Compound  Case  Method  Remark  Isotropic ⁷³Ge hyperfine constant [MHz]  Uniaxial part (A∥ − A_iso)/2 of the Ge-73 hyperfine tensor [MHz]
diamond-cubic Ge  defect pair of a substitutional In dopant and a single vacancy, at the measured lattice, charge 0, spin 1/2, about C2h symmetry, nucleus: Ge with 4 Ge at 2.45 to 2.48 Å, 4.16 Å from the atom with the most spin, mean of 2 alike  PBEsol on HSE06 geometries  probably depends on the cell's size; sensitive to the k-mesh; rough, as it's sensitive to the k-mesh; the isotropic part lacks core polarization  -7.52  -0.47